Within DFT (r2SCAN), Zn2InSbO6 (space group R3, #146) is found to have a vibrational frequency with the highest IR intensity of 412 cm^-1, an infrared intensity IIR of the strongest IR-active phonon of 2205 km/mol, an infrared intensity sum of 6679 km/mol and a maximum polar-mode LO frequency ωLO of 706 cm^-1.
LaAgSe2 (space group P21/c, #14) was studied in r2SCAN+rVV10 and r2SCAN, where its vibrational frequency with the highest IR intensity equals 136 cm^-1, its infrared intensity IIR of the strongest IR-active phonon equals 218 km/mol, its infrared intensity sum equals 960 km/mol and its maximum polar-mode LO frequency ωLO equals 207 cm^-1.
HfVO4 (space group P2/c, #13) was studied in r2SCAN+U and HSE06, where its vibrational frequency with the highest IR intensity equals 619 cm^-1, its infrared intensity IIR of the strongest IR-active phonon equals 1512 km/mol, its infrared intensity sum equals 7648 km/mol and its maximum polar-mode LO frequency ωLO equals 850 cm^-1.
Within r2SCAN+rVV10 and HSE06, RbAgUSe3 (space group Cmcm, #63) is found to have a vibrational frequency with the highest IR intensity of 134 cm^-1, an infrared intensity IIR of the strongest IR-active phonon of 419 km/mol, an infrared intensity sum of 959 km/mol and a maximum polar-mode LO frequency ωLO of 202 cm^-1.
CaMn(BO3)2 (space group R-3) was studied in r2SCAN+U and HSE06, where its vibrational frequency with the highest IR intensity equals 1202 cm^-1, its infrared intensity IIR of the strongest IR-active phonon equals 7483 km/mol, its infrared intensity sum equals 11466 km/mol and its maximum polar-mode LO frequency ωLO equals 1384 cm^-1.
CaV4O9 (space group P4/n, #85) was studied in PBEsol+U, where its vibrational frequency with the highest IR intensity equals 545 cm^-1, its infrared intensity IIR of the strongest IR-active phonon equals 5109 km/mol, its infrared intensity sum equals 9618 km/mol and its maximum polar-mode LO frequency ωLO equals 1059 cm^-1.
Within DFT (r2SCAN), Pd2P2O7 (space group C2/c) is found to have a vibrational frequency with the highest IR intensity of 1037 cm^-1, an infrared intensity IIR of the strongest IR-active phonon of 1608 km/mol, an infrared intensity sum of 8403 km/mol and a maximum polar-mode LO frequency ωLO of 1210 cm^-1.
Within DFT (r2SCAN), MgTa2N4 (space group Cmcm, #63) is found to have a vibrational frequency with the highest IR intensity of 212 cm^-1, an infrared intensity IIR of the strongest IR-active phonon of 4607 km/mol, an infrared intensity sum of 19425 km/mol and a maximum polar-mode LO frequency ωLO of 874 cm^-1.
Within r2SCAN+U and HSE06, Na3Fe(CO3)(PO4) (space group P21/m) is found to have a vibrational frequency with the highest IR intensity of 1533 cm^-1, an infrared intensity IIR of the strongest IR-active phonon of 1151 km/mol, an infrared intensity sum of 6910 km/mol and a maximum polar-mode LO frequency ωLO of 1588 cm^-1.
Within DFT (r2SCAN), Ca4BiAsO (space group I4mm, #107) is found to have a vibrational frequency with the highest IR intensity of 362 cm^-1, an infrared intensity IIR of the strongest IR-active phonon of 1458 km/mol, an infrared intensity sum of 3919 km/mol and a maximum polar-mode LO frequency ωLO of 405 cm^-1.
BiScTe3 (space group R3m, #160) was studied in r2SCAN+rVV10 and r2SCAN, where its vibrational frequency with the highest IR intensity equals 178 cm^-1, its infrared intensity IIR of the strongest IR-active phonon equals 1134 km/mol, its infrared intensity sum equals 2048 km/mol and its maximum polar-mode LO frequency ωLO equals 243 cm^-1.
Within r2SCAN+rVV10 and r2SCAN, KDy2Cl7 (space group P21/c) is found to have a vibrational frequency with the highest IR intensity of 229 cm^-1, an infrared intensity IIR of the strongest IR-active phonon of 213 km/mol, an infrared intensity sum of 1452 km/mol and a maximum polar-mode LO frequency ωLO of 281 cm^-1.
Rb2GeSi3O9 (space group P63/m, #176) was studied in DFT (r2SCAN), where its vibrational frequency with the highest IR intensity equals 963 cm^-1, its infrared intensity IIR of the strongest IR-active phonon equals 3113 km/mol, its infrared intensity sum equals 10433 km/mol and its maximum polar-mode LO frequency ωLO equals 1146 cm^-1.
RbTbCdTe3 (space group Cmcm, #63) was studied in r2SCAN+rVV10 and r2SCAN, where its vibrational frequency with the highest IR intensity equals 97 cm^-1, its infrared intensity IIR of the strongest IR-active phonon equals 268 km/mol, its infrared intensity sum equals 754 km/mol and its maximum polar-mode LO frequency ωLO equals 173 cm^-1.
InPSe2S2 (space group C2, #5) was studied in r2SCAN+rVV10 and r2SCAN, where its vibrational frequency with the highest IR intensity equals 541 cm^-1, its infrared intensity IIR of the strongest IR-active phonon equals 423 km/mol, its infrared intensity sum equals 1754 km/mol and its maximum polar-mode LO frequency ωLO equals 563 cm^-1.
Within r2SCAN and HSE06, CaBi2RuO6 (space group C2) is found to have a vibrational frequency with the highest IR intensity of 384 cm^-1, an infrared intensity IIR of the strongest IR-active phonon of 1564 km/mol, an infrared intensity sum of 9130 km/mol and a maximum polar-mode LO frequency ωLO of 643 cm^-1.